Simulation summary

According to GGA-PBEsol, a Zn-on-Si substitution in tetragonal Fe2GaSi in P4/mmm (1-in-8 replacement) has a density of states within about 0.4 eV of the Fermi level of 0.910 states/eV per atom, a spin polarisation near the Fermi level of -22.34 % and a largest spin moment on one atom of 0.268 μB.

At the r²SCAN level, an Ag-on-Mg substitution (11-fold site) in hexagonal Mg3Pt2Sn2 in P63/mmc (1-in-18 replacement) shows a lattice constant a of 4.469 Å, a lattice constant c of 16.19 Å, a mean distance from the doped site to its 11 nearest neighbours of 2.895 Å and a change in volume per atom of -0.297 %.

At the MACE-MPA-0 (machine-learned potential) level, Pb3SrO4 in Cmmm shows a volume of 18.2 Å³/atom.

According to HSE, the (11-20) surface of Ba2Zn2O2SeTe in P3m1 (8.4 Å film) has an ionization potential of 4.77 eV.

At the GGA-PBEsol level, a (110)-oriented tetragonal V3Fe2 surface in P4/mmm (8.1 Å thick film) shows a mean distance to the nearest neighbour of 2.375 Å, a distance between the film's outermost nuclei of 6.226 Å and a shortest distance between two atoms of 2.248 Å.

At the HSE level, a neutral Al-site vacancy in cubic MnFe2Al in F-43m (32 atoms/cell) shows a density of states within about 0.4 eV of the Fermi level of 0.476 states/eV per atom, a spin polarisation near the Fermi level of -8.21 %, a net spin moment of the cell of 27.33 μB and a largest spin moment on one atom of 3.842 μB.

At the DFT-LDA level, Cd5SeTe4 in I-4m2 shows an electron effective mass of 0.03 m_e.

According to HSE, orthorhombic Cd2ZnSeTe2 in Cmc21 has a theoretical smallest direct gap of 1.667 eV.

At the HSE level, a P-on-N substitution in cubic Hf3ZrN in Pm-3m (1-in-8 replacement) shows a density of states within about 0.4 eV of the Fermi level of 0.668 states/eV per atom.

At the r2SCAN+SOC level, tetragonal La2AgZn3Ga4 in P-4m2 shows a density of states within about 0.4 eV of the Fermi level of 0.342 states/eV per atom.

At the HISS level, a (100)-oriented tetragonal SrPd4Si4 surface in I4/m (8.3 Å thick film) shows a theoretical band gap of 0.00 eV.

According to MS-PBEl, the (100) surface of ZnSb2 in P21/c (9.8 Å film) has a theoretical band gap of 0.70 eV.